Computed values

r²SCAN on r²SCAN+rVV10 geometries run on 0.5 ML O(3-fold hollow)/Mo(110)-(2×1), surface Mo atom (bonded to O and 10 Mo, and to N of the adsorbate; 0.9 Å below the adsorbate-free surface's top heavy atom; one of 2 alike) beside reacted ZrCp(NMe2)3 (split into C9H17N2Zr (on Mo and O) and C2H6N (on Mo)), adsorbate coverage of 0.89 per nm² (remark: other products may be lower) finished: ground-state q_Bader(Mo) = 0.48 e, Bader charge on Mo in the core-hole state, including the charge of the hole = 0.05 e
rev-vdW-DF2//r²SCAN+rVV10 run on bare Ru(0001), reaction Hf(NMe2)4 → Hf(NMe2)3* + NMe2* (Hf(NMe2)4 = tetrakis(dimethylamido)hafnium), 1.01 nm² cell (remark: r2SCAN+rVV10 missed its lab check on barriers; crowded by its periodic images) finished: activation barrier from the adsorbed state = 0.68 eV, ETS − E(separated reactants) = -2.56 eV
ωB97M-V//ωB97X-D3(BJ) run on gaseous NiCl, name: nickel monochloride (remark: a ground state's spin is unsure) finished: contribution of nickel 4s atomic orbitals to the molecular orbital holding the excess electron in the relaxed anion = 70 %, contribution of chlorine 3p atomic orbitals to the molecular orbital holding the excess electron in the relaxed anion = 10 %, excess-electron orbital weight outside the occupied free-atom shells (relaxed anion) = 16 %, root-mean-square (RMS) radius of the orbital occupied by the extra electron in the geometry-optimized anion = 2.1 Å
transition-state theory on r²SCAN+rVV10 run on a-SiO2 with an OH site density of 4.1 sites/nm², tricarbonyl(trimethylenemethane)ruthenium adsorbed on a full inhibitor layer of trimethoxy(phenyl)silane (bound by SiPh(OMe)3 + H* → SiC8H11O2* + CH4O; 2.1 per nm²), less one molecule per cell,, 1.45 nm² supercell, gas pressure 10 Pa (remark: not checked against measurements; one patch of a glass that a learned potential made; the reference layer relaxed to a lower form; the slab has a lower form; with estimated vibrations) finished: base-10 logarithm of the equilibrium fractional coverage of the intact adsorbate at 250 °C, without reactions = -6.9
PBEsol ΔSCF on r²SCAN geometries run on β-gallium sesquioxide, (N_O + Ga_i) complex, charge +2, on the Ga site with 4 O at 1.84 to 1.87 Å and the O site with 3 Ga at 1.84 to 1.94 Å, atom: Ga with 1 N at 1.81 Å, 3 O at 1.85 to 1.90 Å and 1 Ga at 2.53 Å, part of the defect (remark: such values missed their lab check, which had only other elements) finished: Ga 2p core-level binding energy shift relative to the average over Ga sites in the perfect crystal = 0.93 eV
vdW-DF2 run on Ir(111) with adsorbed CH3 and no other surface species or termination layer, molecular adsorbate, areal density 0.98 nm⁻² finished: shortest bond from adsorbate C to surface Ir = 2.17 Å
GGA-PBEsol run on wurtzite AlN with Mg on 18.8% of the cation sites and compensating vacancies on 6.25% of the N sites, stress-free, one quasi-random Al39Mg9N45 cell (remark: not checked against measurements) finished: a-axis length = 3.186 Å, unit-cell edge c = 5.007 Å
PBEsol on r²SCAN+rVV10 geometries run on antipolar o-ZrO2 (100) film (Pbca, freestanding, 6 cation layers thick), indexing cell 10.1 Å × 5.3 Å × 5.1 Å, H2O uptake of 3 per 27 Å² per side (remark: the same calculation in r2SCAN+rVV10 missed its lab check) finished: γ_surf (mean of both faces, relative to the crystal and free H2O at 0 K) = -0.5 J/m², average adsorption energy E_ads per H2O molecule, referenced to the clean slab (negative if favourable) = -1.263 eV